First-principles data

lithium triniobate (Cmcm), F-for-O substitution (FO), 4c site (0, 0.92, 0.25), most favorable growth conditions for this defect by r2SCAN with HSE06 band edges (remark: further charges may be stable) => energy of formation for net charge +1 with the electron chemical potential at the VBM -3.25 eV, energy of formation for net charge 0 with the electron chemical potential at the VBM 0.72 eV